Simulation summary

PET-OMAD-S+D3(BJ) (machine-learned potential) predicts that HgPbS₃Zn (space group C2) has a volume of 21 Å³/atom.

rev-vdW-DF2 predicts that S₈Ta₅ (space group C2/m) has a volume of 18 Å³/atom.